Calculations on Sn(100) on Ti-ended Ti2GaC(0001) (211 MAX structure) with r²SCAN+rVV10 yield a work of separation of 3.37 J/m2, a metal–substrate work of adhesion Wa (not exceeding 2σ_metal) of 1.19 J/m2, an angle of contact of 0 deg and an interfacial separation of 2.32 Å.
Calculations on InAlSe3 (indium aluminum selenide) (space group P61) with HSE06 with spin-orbit coupling where it matters, at 300 K yield an n-type DOS effective mass md* at the HSE06 level of 0.81 m_e.